We ran harmonic transition-state theory on r²SCAN+rVV10//rev-vdW-DF2 on the reaction Cu(P(CH3)3)(acac)* → Cu(CH3C(O)CHC(CH2)O)(P(CH3)3)* + H* on Al-terminated θ-CuAl2(001) precovered with 21.9 Cu per nm² (1.83 nm² cell, acac: acetylacetonate) (remark: the same calculation in rev-vdW-DF2 missed its lab check on clean surfaces' barriers; the surface itself rearranges; a bond is so stretched that an adsorbate may be little more than its pieces; the layer rearranges into a lower form than its reference; an adsorbed state may be short-lived; it may split as it lands; counts from the reactant's rearranged layer; the top may be too high, as its layer is in a higher form than the reactant's; the layer is metastable; may be too fast, as any rise to the separated fragments isn't counted) and found that its base-10 logarithm of the forward reaction rate constant in s⁻¹ at 200 °C is 1.9, its base-10 logarithm of the forward reaction rate constant in s⁻¹ at 300 °C is 3.6 and its base-10 logarithm of the forward reaction rate constant in s⁻¹ at 400 °C is 4.8. We ran harmonic transition-state theory on RPBE//rev-vdW-DF2 on SiH2I2(ads) → SiHI2(ads) + H(ads) on MoSi2(112) (tetragonal, Si termination, Cl precoverage 8.1 nm⁻²) (periodic surface cell of 1.24 square nanometres) (remark: the surface itself rearranges; the layer has a lower arrangement that the search missed; the layer rearranges into a higher form than its reference, and a lower one may exist; may include a further rebuilding of the surface; the reactant is unbound in this method, so this means little) and found that its base-10 logarithm of the forward reaction rate constant in s⁻¹ at 200 °C is -19.7, its base-10 logarithm of the forward reaction rate constant in s⁻¹ at 300 °C is -14.1 and its base-10 logarithm of the forward reaction rate constant in s⁻¹ at 400 °C is -10.2. When I elimination from adsorbed SiI3OCH3 to adsorbed SiI2OCH3 on Si-terminated ZrSi2(021) (lattice axes c < a < b) is calculated with harmonic transition-state theory on r²SCAN+rVV10//rev-vdW-DF2 (remark: the same calculation in rev-vdW-DF2 missed its lab check on barriers), the base-10 logarithm of the forward reaction rate constant in s⁻¹ at 200 °C is 11.3, the base-10 logarithm of the forward reaction rate constant in s⁻¹ at 300 °C is 11.6, the base-10 logarithm of the forward reaction rate constant in s⁻¹ at 400 °C is 11.7, the log10(k_rev/s⁻¹) at 300 °C, per site at unit coverages is -7.6 and the log10 of the reactive sticking coefficient at 300 °C is -0.2. We ran harmonic transition-state theory on RPBE//rev-vdW-DF2 on the reaction Al(CH3)3Br* → Al(CH3)2Br* + CH3* on Al-terminated D0₂₃-ZrAl3(110) (remark: further bonds break past the saddle) and found that its base-10 logarithm of the forward reaction rate constant in s⁻¹ at 200 °C is 8.4, its base-10 logarithm of the forward reaction rate constant in s⁻¹ at 300 °C is 9.1, its base-10 logarithm of the forward reaction rate constant in s⁻¹ at 400 °C is 9.5 and its log10(k_rev/s⁻¹) at 300 °C, per site at unit coverages is 6.7. We ran harmonic transition-state theory on rev-vdW-DF2 on the fragmentation Ta(CH3O)5(NH2)(a) → Ta(CH3O)5(a) + NH2(a) on (10-11)-oriented ε-TaN with nitrogen termination (remark: this method missed its lab check on barriers) and found that its base-10 logarithm of the forward reaction rate constant in s⁻¹ at 200 °C is 9.8, its base-10 logarithm of the forward reaction rate constant in s⁻¹ at 300 °C is 10.4, its base-10 logarithm of the forward reaction rate constant in s⁻¹ at 400 °C is 10.8 and its log10(k_rev/s⁻¹) at 300 °C, per site at unit coverages is -9.6. When the surface step Ir(CH2CHCH2)3* + O* → Ir(CH2CHCH2)2(CH2CCH2)* + OH* on an Ir(111) slab carrying 7.4 preadsorbed O atoms per nm² (periodic surface cell of 1.61 square nanometres) is calculated with harmonic transition-state theory on r²SCAN+rVV10//rev-vdW-DF2 (remark: the same calculation in rev-vdW-DF2 missed its lab check on clean surfaces' barriers; the barrier may be too low, as DFT didn't follow the whole path; may be too fast, as any rise to the separated fragments isn't counted), the log10 k_fwd (s⁻¹ per site, unit coverages) at 200 °C is 9.0, the log10 k_fwd (s⁻¹ per site, unit coverages) at 300 °C is 9.6 and the log10 k_fwd (s⁻¹ per site, unit coverages) at 400 °C is 10.0. We ran harmonic transition-state theory on optB88-vdW//rev-vdW-DF2 on the reaction SiH3N(CH3)2* → N(CH3)2* + SiH3* on Si-terminated Mo3Si(110) precovered with 3.0 CO per nm² (periodic surface cell of 1.35 square nanometres) (remark: the same calculation in rev-vdW-DF2 missed its lab check on clean surfaces' barriers; may be too fast, as any rise to the separated fragments isn't counted) and found that its base-10 logarithm of the forward reaction rate constant in s⁻¹ at 200 °C is -2.3, its base-10 logarithm of the forward reaction rate constant in s⁻¹ at 300 °C is 0.4, its base-10 logarithm of the forward reaction rate constant in s⁻¹ at 400 °C is 2.4 and its log10 γ (reaction probability per gas-phase collision with the surface, no blocking by the layer, 300 °C) is -0.5. We ran harmonic transition-state theory on optB88-vdW//rev-vdW-DF2 on the decomposition of surface-bound CH3OH to surface-bound CH3O and H on Mo(110) with 2.9 coadsorbed (CH3)3CN per nm² (periodic surface cell of 1.75 square nanometres) (remark: the same calculation in rev-vdW-DF2 missed its lab check on clean surfaces' barriers) and found that its base-10 logarithm of the forward reaction rate constant in s⁻¹ at 200 °C is 11.8, its base-10 logarithm of the forward reaction rate constant in s⁻¹ at 300 °C is 12.0, its base-10 logarithm of the forward reaction rate constant in s⁻¹ at 400 °C is 12.1 and its log10(k_rev/s⁻¹) at 300 °C, per site at unit coverages is -2.7. When Al(CH3)2Cl2(a) → Al(CH3)Cl2(a) + CH3(a), RuAl(110), Al/Ru termination is calculated with harmonic transition-state theory on optB88-vdW//rev-vdW-DF2 (remark: the same calculation in rev-vdW-DF2 missed its lab check on barriers; a bond is so stretched that an adsorbate may be little more than its pieces; further bonds break past the saddle), the base-10 logarithm of the forward reaction rate constant in s⁻¹ at 200 °C is 11.8, the base-10 logarithm of the forward reaction rate constant in s⁻¹ at 300 °C is 11.9 and the base-10 logarithm of the forward reaction rate constant in s⁻¹ at 400 °C is 12.0. We ran harmonic transition-state theory on optB88-vdW//rev-vdW-DF2 on SiHCl3* → SiCl3* + H* on Cl-precovered Co/Si-terminated CoSi(100) (8.5 Cl/nm²) (periodic surface cell of 1.17 square nanometres) (remark: the same calculation in rev-vdW-DF2 missed its lab check on clean surfaces' barriers; the surface itself rearranges; the layer rearranges into a higher form than its reference, and a lower one may exist; may be too fast, as any rise to the separated fragments isn't counted) and found that its base-10 logarithm of the forward reaction rate constant in s⁻¹ at 200 °C is -13.9, its base-10 logarithm of the forward reaction rate constant in s⁻¹ at 300 °C is -9.4 and its base-10 logarithm of the forward reaction rate constant in s⁻¹ at 400 °C is -6.3. When WO2Cl2(ads) → WO2Cl(ads) + Cl(ads) on WSi2(112) (tetragonal, Si termination, I precoverage 5.6 nm⁻²) (periodic surface cell of 1.24 square nanometres) is calculated with harmonic transition-state theory on r²SCAN+rVV10//rev-vdW-DF2 (remark: the same calculation in rev-vdW-DF2 missed its lab check on clean surfaces' barriers; the surface itself rearranges; the layer rearranges into a lower form than its reference; an adsorbed state may be short-lived; the saddle has no imaginary mode on a rigid slab; counts from the reactant's rearranged layer; the top may be too high, as its layer is in a higher form than the reactant's; may include a further rebuilding of the surface; may be too fast, as any rise to the separated fragments isn't counted), the base-10 logarithm of the forward reaction rate constant in s⁻¹ at 200 °C is 6.8, the base-10 logarithm of the forward reaction rate constant in s⁻¹ at 300 °C is 7.8 and the base-10 logarithm of the forward reaction rate constant in s⁻¹ at 400 °C is 8.5. When the reaction NiCl2* → NiCl* + Cl* on Ni/Si-terminated NiSi(111) precovered with 5.2 I per nm² (1.16 nm² cell) is calculated with harmonic transition-state theory on optB88-vdW//rev-vdW-DF2 (remark: the same calculation in rev-vdW-DF2 missed its lab check on clean surfaces' barriers; the layer rearranges into a higher form than its reference, and a lower one may exist; it may split as it lands; the barrier may be too high, as the path starts above the reactants' lowest state; the saddle has no imaginary mode on a rigid slab; the saddle is mainly another motion than the bond's breaking), the base-10 logarithm of the forward reaction rate constant in s⁻¹ at 200 °C is 8.2, the base-10 logarithm of the forward reaction rate constant in s⁻¹ at 300 °C is 9.0 and the base-10 logarithm of the forward reaction rate constant in s⁻¹ at 400 °C is 9.6. When the surface step CH3OH* + O* → CH3O* + OH* on an Ru(0001) slab carrying 5.9 preadsorbed O atoms per nm² (periodic surface cell of 1.02 square nanometres) is calculated with harmonic transition-state theory on r²SCAN+rVV10//rev-vdW-DF2 (remark: the same calculation in rev-vdW-DF2 missed its lab check on clean surfaces' barriers), the log10 k_fwd (s⁻¹ per site, unit coverages) at 200 °C is 9.9, the log10 k_fwd (s⁻¹ per site, unit coverages) at 300 °C is 10.3, the log10 k_fwd (s⁻¹ per site, unit coverages) at 400 °C is 10.7 and the log10(k_rev/s⁻¹) at 300 °C, per site at unit coverages is 12.7. When CH3CH(CH3)NH(a) → CH3CH(CH3)N(a) + H(a) on CoSi2(110)-Co/Si is calculated with harmonic transition-state theory on RPBE//rev-vdW-DF2, the base-10 logarithm of the forward reaction rate constant in s⁻¹ at 200 °C is 2.6, the base-10 logarithm of the forward reaction rate constant in s⁻¹ at 300 °C is 4.4, the base-10 logarithm of the forward reaction rate constant in s⁻¹ at 400 °C is 5.8 and the log10(k_rev/s⁻¹) at 300 °C, per site at unit coverages is 4.5. We ran harmonic transition-state theory on rev-vdW-DF2 on the bond scission of adsorbed Mo(PF3)4 that gives Mo(PF3)3* and PF3* on the Si-terminated (110) surface of Mo5Si3 (remark: this method missed its lab check on barriers; no saddle was found on the path) and found that its base-10 logarithm of the forward reaction rate constant in s⁻¹ at 200 °C is 4.0, its base-10 logarithm of the forward reaction rate constant in s⁻¹ at 300 °C is 5.5, its base-10 logarithm of the forward reaction rate constant in s⁻¹ at 400 °C is 6.6 and its log10(k_rev/s⁻¹) at 300 °C, per site at unit coverages is -3.6. When bromine transfer from SiBrCl* to the Sc/Si-terminated ScSi(010) surface (c < a < b axis convention) to give SiCl* and Br* is calculated with harmonic transition-state theory on rev-vdW-DF2 (remark: this method missed its lab check on barriers; the saddle is mainly another motion than the bond's breaking), the base-10 logarithm of the forward reaction rate constant in s⁻¹ at 200 °C is 12.1, the base-10 logarithm of the forward reaction rate constant in s⁻¹ at 300 °C is 12.1 and the base-10 logarithm of the forward reaction rate constant in s⁻¹ at 400 °C is 12.2. We ran harmonic transition-state theory on optB88-vdW//rev-vdW-DF2 on PCH3* → CH3* + P* on Al/Cu-terminated η2-CuAl(001) (axes b < c < a) (remark: the same calculation in rev-vdW-DF2 missed its lab check on barriers) and found that its base-10 logarithm of the forward reaction rate constant in s⁻¹ at 200 °C is 1.6, its base-10 logarithm of the forward reaction rate constant in s⁻¹ at 300 °C is 3.6, its base-10 logarithm of the forward reaction rate constant in s⁻¹ at 400 °C is 5.0 and its log10(k_rev/s⁻¹) at 300 °C, per site at unit coverages is -3.0. When the reaction Ni(CH2CHCH)* → Ni* + CH2CHCH* on Al-terminated Ni2Al3(10-11) is calculated with harmonic transition-state theory on optB88-vdW//rev-vdW-DF2 (remark: the same calculation in rev-vdW-DF2 missed its lab check on barriers), the base-10 logarithm of the forward reaction rate constant in s⁻¹ at 200 °C is 7.5, the base-10 logarithm of the forward reaction rate constant in s⁻¹ at 300 °C is 8.4, the base-10 logarithm of the forward reaction rate constant in s⁻¹ at 400 °C is 9.1 and the log10(k_rev/s⁻¹) at 300 °C, per site at unit coverages is 9.7. We ran harmonic transition-state theory on RPBE//rev-vdW-DF2 on Al(CH3)3Cl* + NiCl* → Al(CH3)2Cl* + Ni(CH3)Cl* on NiAl(100) (Al termination) (remark: a bond is so stretched that an adsorbate may be little more than its pieces; the saddle has no imaginary mode on a rigid slab; close to its periodic image, so may depend on the cell's size) and found that its log10 k_fwd (s⁻¹ per site, unit coverages) at 200 °C is 4.3, its log10 k_fwd (s⁻¹ per site, unit coverages) at 300 °C is 5.8 and its log10 k_fwd (s⁻¹ per site, unit coverages) at 400 °C is 6.9. We ran harmonic transition-state theory on RPBE//rev-vdW-DF2 on Hf(NH)I3(a) → Hf(NH)I2(a) + I(a) on HfN(100)-Hf/N and found that its base-10 logarithm of the forward reaction rate constant in s⁻¹ at 200 °C is 6.7, its base-10 logarithm of the forward reaction rate constant in s⁻¹ at 300 °C is 7.7, its base-10 logarithm of the forward reaction rate constant in s⁻¹ at 400 °C is 8.5 and its log10(k_rev/s⁻¹) at 300 °C, per site at unit coverages is 9.3. We ran harmonic transition-state theory on RPBE//rev-vdW-DF2 on the reaction Rh(C2H4)2(acac)* → Rh(CH3C(O)CHC(CH2)O)(C2H4)2* + H* on Rh(211) precovered with 11.2 B per nm² (1.78 nm² cell, acac: acetylacetonate) (remark: may be too fast, as any rise to the separated fragments isn't counted) and found that its base-10 logarithm of the forward reaction rate constant in s⁻¹ at 200 °C is 5.6, its base-10 logarithm of the forward reaction rate constant in s⁻¹ at 300 °C is 6.9, its base-10 logarithm of the forward reaction rate constant in s⁻¹ at 400 °C is 7.8 and its log10 of the reactive sticking coefficient at 300 °C is -14.5. We ran harmonic transition-state theory on r²SCAN+rVV10//rev-vdW-DF2 on the reaction Ni(Me-amd)2* + O* → Ni(CH3NC(CH3)NCH2)(Me-amd)* + OH* on Ni(111) (Me-amd: N,N'-dimethylacetamidinate) (remark: the same calculation in rev-vdW-DF2 missed its lab check on barriers; its magnetic state may differ from rev-vdW-DF2's; the barrier may be too low, as DFT didn't follow the whole path) and found that its log10 k_fwd (s⁻¹ per site, unit coverages) at 200 °C is 3.8, its log10 k_fwd (s⁻¹ per site, unit coverages) at 300 °C is 5.5, its log10 k_fwd (s⁻¹ per site, unit coverages) at 400 °C is 6.7 and its log10(k_rev/s⁻¹) at 300 °C, per site at unit coverages is 4.0. When the reaction SiH3Cl* → SiH2Cl* + H* on Si-terminated C54-TiSi2(111) precovered with 8.8 Br per nm² (1.36 nm² cell) is calculated with harmonic transition-state theory on optB88-vdW//rev-vdW-DF2 (remark: the same calculation in rev-vdW-DF2 missed its lab check on clean surfaces' barriers; the surface itself rearranges; the layer rearranges into a lower form than its reference; the layer has a lower arrangement that the search missed; the barrier may be too high, as the path starts above the reactants' lowest state; counts from the reactant's rearranged layer; the top may be too high, as its layer is in a higher form than the reactant's; the search may have missed a lower arrangement of the layer; may include a further rebuilding of the surface; the layer is metastable), the base-10 logarithm of the forward reaction rate constant in s⁻¹ at 200 °C is -9.7, the base-10 logarithm of the forward reaction rate constant in s⁻¹ at 300 °C is -6.1 and the base-10 logarithm of the forward reaction rate constant in s⁻¹ at 400 °C is -3.5. When the decomposition of adsorbed SiH3N(C(CH3)(NCH(CH3)2))(CH(CH3)2) to adsorbed SiH2N(C(CH3)(NCH(CH3)2))(CH(CH3)2) and an adsorbed hydrogen atom on the silicon-terminated (111) surface of NiSi2 is calculated with harmonic transition-state theory on r²SCAN+rVV10//rev-vdW-DF2 (remark: the same calculation in rev-vdW-DF2 missed its lab check on barriers; a lower, chelated state may have been missed), the base-10 logarithm of the forward reaction rate constant in s⁻¹ at 200 °C is 4.1, the base-10 logarithm of the forward reaction rate constant in s⁻¹ at 300 °C is 5.2 and the base-10 logarithm of the forward reaction rate constant in s⁻¹ at 400 °C is 6.0.